First-principles data

Ca2Zr5N8 (C2/m) | r2SCAN meta-GGA | D_calc 5.35 g/cm3 | energy above the convex hull of competing phases 135 meV atom⁻¹ | E_coh per atom 6.38 eV atom⁻¹
CsAsO2 (Pbcm) | r2SCAN meta-GGA | D_calc 4.38 g/cm3 | energy above the convex hull of competing phases -6 meV atom⁻¹ | E_coh per atom 3.93 eV atom⁻¹
CuSc2PTe2 (R3m) | r2SCAN+rVV10 | D_calc 5.29 g/cm3 | energy above the convex hull of competing phases 94 meV atom⁻¹ | E_coh per atom 4.63 eV atom⁻¹ | density of states at the Fermi energy 0.17 per eV per atom
Na₃B₂H₆(BH₄) (Pm) | r2SCAN meta-GGA | D_calc 1.06 g/cm3 | energy above the convex hull of competing phases 28 meV atom⁻¹ | E_coh per atom 3.17 eV atom⁻¹